RhPd3In3Ga [P4/nmm], (100) surface by r2SCAN meta-GGA => work function φ 4.60 eV
ErPd₃Ge₂ [C2/m, monoclinic], (201) surface by r2SCAN meta-GGA => work function φ 3.52 eV
Pt₂In₃ [P3̄m1, trigonal], (011̄3) surface by r2SCAN meta-GGA => work function φ 4.21 eV
Fe₂Ga [I4/mmm, tetragonal], (211) surface by r2SCAN meta-GGA => work function φ 4.21 eV
IrGa [P213], (210) surface by r2SCAN meta-GGA => work function φ 4.63 eV
Ti2PSe2 [R-3m], (0001) surface by r2SCAN meta-GGA => work function φ 5.46 eV
TaPt₂ [Immm, orthorhombic], (110) surface by r2SCAN meta-GGA => work function φ 4.96 eV
Mn₃Ga₄ [C2/m, monoclinic], (101) surface by r2SCAN meta-GGA => work function φ 4.39 eV
Mg₃In₄ [I4/mmm, tetragonal], (001) surface by r2SCAN+rVV10 => work function φ 4.38 eV
Sc₂Ti₃Ge₄ [Pnma, orthorhombic], (120) surface by r2SCAN meta-GGA => work function φ 3.95 eV
W₃BC [Cmcm, orthorhombic], (130) surface by r2SCAN meta-GGA => work function φ 4.45 eV
Ir₃Sn₇ [Im3̄m, cubic], (111) surface by DFT-LDA => work function φ 4.49 eV
Zr₆N₅ [C2/m, monoclinic], (131) surface by r2SCAN meta-GGA => work function φ 2.59 eV
FeGa₂ [P4/mmm, tetragonal], (111) surface by r2SCAN meta-GGA => work function φ 4.45 eV
La₅CSb₃ [P6₃/mcm, hexagonal], (101̄2) surface by r2SCAN meta-GGA => work function φ 2.59 eV
LaTi₃TaN₅ [Pmmn, orthorhombic], (106) surface by r2SCAN meta-GGA => work function φ 2.89 eV
HfNi₁₂Zn₃ [Im3̄m, cubic], (111) surface by r2SCAN meta-GGA => work function φ 4.64 eV
PdBi₂ [Pnnm, orthorhombic], (110) surface by r2SCAN meta-GGA => work function φ 4.00 eV
Ti2TcFe [R-3m], (11-23) surface by r2SCAN meta-GGA => work function φ 3.94 eV
ZrFeCo [Imma, orthorhombic], (121) surface by r2SCAN meta-GGA => work function φ 3.97 eV
HgScHf₂N₂ [P6₃/mmc, hexagonal], (101̄0) surface by r2SCAN meta-GGA => work function φ 3.72 eV
CoAl₃ [Pnma, orthorhombic], (210) surface, no spin by r2SCAN meta-GGA => work function φ 4.12 eV
Ti6Ru6OsAl [R-3], (3-2-12) surface by r2SCAN meta-GGA => work function φ 4.60 eV
dizirconium silicide (Zr₂Si) [I4/mcm, tetragonal], (111) surface by r2SCAN meta-GGA => work function φ 3.66 eV